Calculated properties

When an O atom (bonded to 1 In, 1 Ga and 1 Zn; to 1 In, 1 Ga and 2 Zn without the defect; 2.39 Å from the defect) at interstitial H (charge -1; as a hydroxyl; nearest metals Zn at 2.3 Å, Zn at 2.4 Å, Ga at 2.5 Å, Ga at 2.6 Å and Zn at 2.7 Å) in amorphous phase of In-Ga-Zn-O with 2:3:1 cation stoichiometry is calculated with DFT (r2SCAN) (remark: such values missed their lab check; a learned potential made the glass; metals trap two of the electrons, and in HSE06 such forms are almost never as stable as charge +1), the quadrupole coupling C_Q of ¹⁷O is 5.40 MHz and the field-gradient asymmetry η is 0.41.
When an O atom (bonded to 2 In and 1 Ga at 1.84 to 2.20 Å) in a-In-Ga-O (cation ratio In:Ga = 1:1) (quenched sample no. 6, free of defects) is calculated with DFT (r2SCAN) (remark: such values missed their lab check; a learned potential made the glass), the quadrupole coupling C_Q of ¹⁷O is 6.01 MHz and the field-gradient asymmetry η is 0.19.